First-principles data

intermetallic Ag2Au2Al (#12) / optPBE-vdW (remark: doubtful: it relaxed to a cell whose proportions differ from the given one's by over 8%) / density of states N(E) averaged over approximately EF ± 0.4 eV 0.275 states/eV per atom / energy of mixing ΔE_mix (reference states: Au4Al and Ag4Al, both in space group I4/m) -42.56 meV atom⁻¹